[SCAN] Hf3C2N (I4/mmm): density of states within about 0.2 eV of the Fermi level = 0.182 states/eV per atom
[optB88-vdW] Mg2Hg3Zn3S8 (P3m1) (remark: doubtful: it includes the strain energy of another functional's geometry): energy of formation = -0.81 eV per atom
[PBEsol] K3AlGa2Sb3H3 (Cm): transverse speed of sound in a polycrystal = 2.132 km/s, elastic Debye temperature = 240.5 K
[r2SCAN] FrAgF5 (C2/m): energy of formation = -1.68 eV per atom
[PET-OMAD-S (machine-learned potential)] CdPbSe2 (C2/m): shear modulus (Hill average) = 23.56 GPa, Young's modulus (Hill average) = 62.03 GPa, highest zone-centre vibration of the computed cell = 154.1 cm⁻¹, energy of mixing from PbSe and CdSe in the Fm-3m structure = 8.7 meV/atom, Poisson's ratio (Hill average) = 0.317, longitudinal speed of sound in a polycrystal = 3.345 km/s
[PBEsol] SrPdZnAl2 (I4mm): lowest optical phonon at the zone centre (negative if imaginary) = 103.0 cm⁻¹
[TM] CaCo2Ge2 (I4/mmm): density of states within about 0.2 eV of the Fermi level = 0.405 states/eV per atom
[MACE-MPA-0+D3(BJ) (machine-learned potential)] Ca3Sb2S4Te2 (R-3m), +0.75% (0001) biaxial strain (remark: without LO-TO splitting): top optical phonon = 295 cm⁻¹
[r2SCAN] In4Sn (C2/m), -1.5% (001) biaxial strain (remark: doubtful): energy relative to the unstrained cell = 3.410 meV/atom
[HSE06] Ni5Sn (Cmmm) (remark: doubtful: the cells may be in different spin or electronic states, so their differences needn't come from the stated change): volume = 11.8 Å³ per atom
[rev-vdW-DF2] Cd2Zn3S2Se3 (R3m) (remark: doubtful: it includes the strain energy of another functional's geometry): energy of formation = -0.67 eV per atom
[HSE06] AuCuInGaTeSe3 (P1): volume = 26.2 Å³ per atom
[r2SCAN] ordered Cd0.875Zn0.125S (P3m1) (remark: without LO-TO splitting): top optical phonon = 323 cm⁻¹
[MACE-MPA-0 (machine-learned potential)] In3Al2P2As3 (R3m): bulk modulus = 67 GPa
[TM] Al2CO (P-4m2), (001) in-plane biaxial strain of +2%, no out-of-plane cell relaxation: calculated smallest direct gap = 1.489 eV
[MS2] AlTe (Fm-3m), in the GaTe lattice: density of states within about 0.2 eV of the Fermi level = 0.428 states/eV per atom, mean Fermi velocity = 10.11 10⁵ m/s
[TM] Mo3N (P6322), in the Ti3N lattice: density of states within about 0.2 eV of the Fermi level = 0.711 states/eV per atom
[r2SCAN] MgCuGaSe3 (Cm) (remark: doubtful): hole mass (harmonic mean over directions) = 0.816 m_e
[PBEsol] BaSrMg (F-43m): elastic constant C44 = 2.58 GPa, Drude plasma energy (mean over directions) = 2.454 eV, resistivity times mean free path, ρλ (mean over directions) = 22.36 10⁻¹⁶ Ω m², Poisson's ratio (Hill average) = 0.373, longitudinal speed of sound in a polycrystal = 2.508 km/s, transverse speed of sound in a polycrystal = 1.127 km/s
[rSCAN] Pd, uniaxially strained by +1.6% along [111], zero transverse strain: resistivity times mean free path, ρλ (in the basal plane) = 4.244 10⁻¹⁶ Ω m², resistivity times mean free path, ρλ (along c) = 4.921 10⁻¹⁶ Ω m², energy relative to the unstrained cell = 3.059 meV/atom, uniaxial stress, positive in tension = 4.070 GPa
[LDA (VWN)] Ra2YMoO6 (Fm-3m): calculated band gap = 0.00 eV
[HSE06] Ba3MoO6 (C2/m): calculated band gap = 3.37 eV
[r2SCAN] Mo3In (P4/mmm), on the lattice of Ta3In: density of states within about 0.2 eV of the Fermi level = 0.663 states/eV per atom, mean Fermi velocity = 3.445 10⁵ m/s
[PBEsol] Sc6Sn2N (Fm-3m): Poisson's ratio (Hill average) = 0.280, longitudinal speed of sound in a polycrystal = 5.450 km/s, transverse speed of sound in a polycrystal = 3.012 km/s, elastic Debye temperature = 371.5 K